Computed values

rev-vdW-DF2 run on CO* adlayer on ε-TaN(10-11) (N termination), 1.12 nm² cell finished: work function (14.3 per nm²) = 6.38 eV, mean Bader charge per adsorbate (14.3 per nm²) = -0.17 e
rev-vdW-DF2//r²SCAN+rVV10 run on initially bare Al(110), after adsorbing 6.7 S per nm², 0.90 nm² cell (remark: a rebuilt layer, which a real surface needn't reach; r2SCAN+rVV10 missed its lab check on level shifts) finished: work function = 4.48 eV, change in work function from the unmodified surface = 0.22 eV
rev-vdW-DF2 run on an adlayer of N(CH3)2 on Si-terminated HfSi(210) (axes b < c < a), 1.07 nm² cell (remark: the surface itself rearranges; a forced packing, past saturation) finished: work function (7.5 per nm²) = 3.21 eV, mean Bader charge per adsorbate (7.5 per nm²) = -0.65 e
rev-vdW-DF2 run on an adlayer of NH3 on Ru/Si-terminated CsCl-type RuSi(110), 0.97 nm² cell finished: work function (4.1 per nm²) = 2.72 eV, mean Bader charge per adsorbate (4.1 per nm²) = 0.04 e, work function (5.1 per nm²) = 2.55 eV, mean Bader charge per adsorbate (5.1 per nm²) = 0.01 e, work function (6.2 per nm²) = 2.55 eV, mean Bader charge per adsorbate (6.2 per nm²) = -0.02 e
r2SCAN run on NiSi (nickel monosilicide) (Pnma), suspended 0.6 nm diameter [010]-oriented nanowire, 8 atoms per repeat, as Ni4Si4 (remark: this method missed its lab check on elements' work functions) finished: work function = 4.58 eV
RPBE//r²SCAN+rVV10 run on H-covered Mo(110) at a coverage of 7.2 H atoms/nm², starting from the clean surface, 0.84 nm² cell (remark: r2SCAN+rVV10 missed its lab check on level shifts) finished: work function = 4.50 eV, change in work function from the unmodified surface = 0.12 eV
rev-vdW-DF2 run on an adlayer of N(CH3)2 on Mo/Si-terminated tetragonal MoSi2(110), 1.25 nm² cell (remark: a forced packing, past saturation) finished: work function (6.4 per nm²) = 3.29 eV, mean Bader charge per adsorbate (6.4 per nm²) = -0.51 e
rev-vdW-DF2 run on layer of C adatoms on the Al-terminated (110) surface of Al3Ta, 1.4 nm² cell finished: work function (0.7 per nm²) = 4.08 eV, mean Bader charge per adsorbate (0.7 per nm²) = -2.43 e
rev-vdW-DF2 run on an adlayer of SiH on Rh(211), 1.07 nm² cell finished: work function (7.5 per nm²) = 4.82 eV, mean Bader charge per adsorbate (7.5 per nm²) = 0.68 e, work function (9.4 per nm²) = 4.65 eV, mean Bader charge per adsorbate (9.4 per nm²) = 0.69 e, work function (11.2 per nm²) = 4.50 eV, mean Bader charge per adsorbate (11.2 per nm²) = 0.67 e
RPBE//r²SCAN+rVV10 run on Cl-covered Ni(111) at a coverage of 19.2 Cl atoms/nm², starting from the clean surface, 0.62 nm² cell (remark: a lower structure may exist; a rebuilt layer, which a real surface needn't reach; its electronic state is in doubt; r2SCAN+rVV10 missed its lab check on level shifts) finished: work function = 6.01 eV, change in work function from the unmodified surface = 1.09 eV
RPBE on rescaled r²SCAN geometries run on TaSi2 (tantalum disilicide) (P6222), suspended (0001)-oriented film, 0.44 nm in thickness,, 2 atomic layers (remark: this method missed its lab check on elements' work functions) finished: work function = 4.29 eV
RPBE on rescaled r²SCAN geometries run on W (tungsten) (Im-3m), suspended 0.76 nm diameter [100]-oriented nanowire, 9 atoms per repeat (remark: this method missed its lab check on elements' work functions) finished: work function = 4.15 eV